Calculated properties

| Compound | Space group | Case | Theory | Computed minimum direct band gap [eV] |
|---|---|---|---|---|
| ordered In0.75Ga0.25Te0.25S0.75 | #6 | biaxial ε∥ = +1%, (001) plane | r2SCANh | 2.167 |